Calculated properties

| formula | symmetry | case | theory | remark | result |
|---|---|---|---|---|---|
| wurtzite GaN | P63mc | B on Ga's site next to a vacancy of Ga, charge -3, C1 symmetry, atom: the defect's B, with 4 N as neighbours | r2SCAN | the defect has a further local mode, which wasn't calculated; further local modes may be missing | Einstein wavenumber ν̃_E in the stiffest direction with the remaining atoms held fixed 768 cm⁻¹; middle principal Einstein frequency of the atom with the rest of the lattice held fixed 571 cm⁻¹; single-atom vibrational frequency in the softest direction with all other atoms frozen 532 cm⁻¹ |
| HN(CH3)2* dissociation to N(CH3)2* + H* at the (111) surface of molybdenum | - | - | optB88-vdW//rev-vdW-DF2 | the same calculation in rev-vdW-DF2 missed its lab check | E_TS − E_IS, with the adsorbed reactant as initial state 0.79 eV; TS energy vs. gas-phase reactant -0.57 eV |
| amorphous InGaZnO4 surface with OH at an areal density of 6.9 nm⁻² | - | surface Zn atom (bonded to 4 O; 1.9 Å below the adsorbate-free surface's top heavy atom) beside reacted SiCl4 (split into Cl3Si (on O) and Cl (on Ga)), at a coverage of 0.86/nm² | r2SCAN ΔSCF on r2SCAN+rVV10 geometries | its lab check passed, but had no case like this; one small patch, and a learned potential made the glass; the surface is metastable, as it has a lower form; its calibration, in a metal, may not carry over; other products may be lower | E_B(Zn 2p3/2) (adsorbate-free surface E_vac = 0, calibrated to one experimental line) 1026.14 eV |
| alpha-cristobalite SiO2 (101) surface, single silanol coverage 4.9 /nm² | - | reaction O-Sn(NMe2)3* + H → O-Sn(NMe2)2* + HNMe2 (ligand's removal by a hydrogen atom; following O-H* + Sn(NMe2)4 → O-Sn(NMe2)3* + HNMe2; the grafted Sn is bonded to one O of the surface), surface cell area 1.63 nm² | rev-vdW-DF2//r2SCAN+rVV10 | not checked against measurements; the surface has already gained unpaired spins | adsorption energy before reaction (negative if bound) -0.99 eV |
| Ru(0001) (clean surface) | - | RuO4 adsorbed on a full inhibitor layer of trichloro(propyl)silane (bound by Si(nPr)Cl3 → SiC3H7Cl* + 2 Cl*; 1.3 per nm²), in-plane cell area 1.57 nm², pressure of the gas 10 Pa | transition-state theory on r2SCAN+rVV10 | not checked against measurements; with estimated vibrations | log₁₀ of the equilibrium fractional surface coverage of the undissociated molecule at 250 °C, reactions excluded 0.0 |
| corundum (Al2O3) | - | F incorporated on the O sublattice (F_O), 1E20 defects/cm3 of charge -1, F shifted off its lattice site (interstitial-like, adjacent vacancy), no phonon scattering by carriers, single-mode RTA, 300 K | HSE06 (partly with r2SCAN force constants) + T-matrix and Boltzmann transport | the same calculation in r2SCAN missed its lab check on dopants that give free carriers; the defect's scattering is probably a little low | cut-off frequency below which phonon modes account for 50% of the lattice heat conduction 5.0 THz; mean free path below which phonons carry 50% of the heat 33 nm |
| MoBr4* + Si* → MoBr3* + SiBr* on Si-terminated Mo3Si(110) | - | - | RPBE//rev-vdW-DF2 | the saddle has no imaginary mode on a rigid slab; the barrier may be too low, as DFT didn't follow the whole path | E_a relative to separately adsorbed reactants 0.42 eV |
| amorphous Si2N2O | - | reaction Si-N + HF → Si-F + H-N of one molecule with one Si-N bond, at one 1.76 Å bond picked for a low product, with the attacked Si bonded to 2 O and 2 N, and the leaving N to 3 Si at angles of 116° and 130° to the bond | r2SCAN+rVV10 | this method missed its lab check on reaction energies; a learned potential made the glass; the molecule splits at another bond first; the attacked bond doesn't fully break | net reaction energy E_rxn (reference: molecule in vacuum and empty glass matrix, negative values favorable) -1.53 eV |